| formula | symmetry | system | functional | remark | result |
|---|---|---|---|---|---|
| Pt1 Rh2(100) surface | Pnma, No. 62 | d_slab = 10.8 Å | DFT-PBEsol | - | surface formation energy 2.67 J/m² |
| Ir1 Mg1 O6 Sr1 | P312, No. 149 | Mg_i^×, pure-element reservoirs, 27-atom supercell | DFT-r2SCAN | doubtful | E_form -5.67 eV |
| Al3 Ni2 Rh1(101) surface | P4/mmm, No. 123 | d_slab = 13.8 Å | r2SCAN+rVV10 | - | D(E) averaged from about 0.2 eV below to about 0.2 eV above EF 0.425 states/eV per atom |
| Rh3Cu7 | C2/m | (110) surface, 7.0 Å film | HISS | - | D(E) averaged from about 0.2 eV below to about 0.2 eV above EF 0.384 states/eV per atom |
| Fe4 Pt1 Rh1 | F-43m, No. 216 | V_Rh^×, 24-atom supercell | DFT-PBEsol | - | D(E) averaged from about 0.4 eV below to about 0.4 eV above EF 1.090 states/eV per atom; spin polarization P close to the Fermi level 18.05 %; net μ_spin per cell 38.29 μ_B; highest spin moment of any atom 2.228 μ_B |
| Ge3 Si2 Sn1 | P63mc, No. 186 | V_Si^× (site 2 of 2), 36-atom supercell | DFT-PBEsol | - | calculated energy gap between occupied and unoccupied states 0.000 eV |
| As1 Mg2 P7 | P1, No. 1 | - | SCAN+rVV10 | doubtful: it includes the strain energy of another functional's geometry | energy relative to the composition-weighted average of MgP4 and MgAs4 in their P21/c forms 12.81 meV atom⁻¹ |
| Ac2 O3 | P-3m1, No. 164 | O_i^×, Ac-rich limit, 30-atom supercell | r2SCAN+D3(BJ) | doubtful: it includes the strain energy of another functional's geometry | E_form 6.21 eV |